Simulation summary

compound & symmetry & system & theory & remark & result \\
\hline
CaGaLaSi & Amm2 & He$_{i}$ (q = 0) defect, periodic cell with 28 atoms & r²SCAN+D3(BJ)-ATM & - & near-Fermi-level density of states (DOS, window half-width ≈ 0.4 eV) 0.437 states/eV per atom \\
MgPd2Ga & Fm-3m & - & HSE06 & - & near-Fermi-level density of states (DOS, window half-width ≈ 0.2 eV) 0.311 states/eV per atom; Fermi velocity averaged over the Fermi surface 11.02 10⁵ m/s \\
Ag$_5$Au$_6$Sn & - & (010) thin film, approximately 9 Å in thickness, {11-20}-oriented with respect to the parent hexagonal axes & LDA & - & work function φ 4.85 eV \\
In$_8$S$_2$Se$_3$Te$_3$ & - & two-dimensional (2D) nanosheet & PBEsol & - & theoretical electronic band gap 1.53 eV \\
Ga$_2$NbV$_2$ & P4/mbm & Fe$_{V}$ defect, on 1 of 12 sublattice sites & LDA & - & near-Fermi-level density of states (DOS, window half-width ≈ 0.4 eV) 0.700 states/eV per atom; spin polarization around the Fermi energy 2.41 %; total spin moment m$_s$ of the cell 1.796 μB; largest single-site spin moment (m$_{max}$) 1.634 μB \\
Cu3Si & Pmmn & neutral Cu vacancy (site 2 of 2), 32-atom cell, Si-rich & PBEsol & - & E$_f$ 0.62 eV \\
Ca$_2$Ga$_9$Sr & R$\bar{3}$m & - & r2SCAN & - & formation energy per atom -0.37 eV per atom \\
Ge2Si & C2 & (001) surface, 12.1 Å film, hydrogen-capped & WC & doubtful: it includes the strain energy of another functional's geometry & surface energy referenced to the bulk and molecular H$_2$ 0.410 J m-2 \\
SrCaNiZn & R3m & (11-20) surface, 6.3 Å film & r2SCAN & - & near-Fermi-level density of states (DOS, window half-width ≈ 0.2 eV) 0.682 states/eV per atom \\
Ga$_2$Nb$_5$Sb & I4/mcm & - & PBEsol & - & near-Fermi-level density of states (DOS, window half-width ≈ 0.4 eV) 0.374 states/eV per atom \\
Ag$_2$Au$_{10}$Ca & P$\bar{1}$ & Ag$_{i}$ (q = 0) defect, 26-site supercell, all Δμ = 0 relative to the elemental phases & r2SCAN & - & E$_f$ 0.40 eV \\
CoNi$_4$ & I4/m & (101) slab, d$_{slab}$ = 8.8 Å & r2SCAN & - & work function φ 4.41 eV \\
BaCuPdSb$_2$ & P4/nmm & (100) slab, d$_{slab}$ = 4.7 Å & PBEsol & - & surface energy γ 0.71 J m-2 \\
Al$_6$As$_5$P & Cm & - & PBEsol & - & theoretical electronic band gap 1.33 eV \\
CN$_5$Nb$_4$Ta$_2$ & P$\bar{6}$m2 & P$_{N}$ defect (site 1 of 3), on 1 of 20 sublattice sites & r²SCAN+D3(BJ) & - & near-Fermi-level density of states (DOS, window half-width ≈ 0.4 eV) 0.286 states/eV per atom \\
As$_2$Te$_2$TiZr & Imm2 & (100) slab, d$_{slab}$ = 7.2 Å & HSE06 & doubtful: it includes the strain energy of another functional's geometry & surface energy γ 1.10 J m-2 \\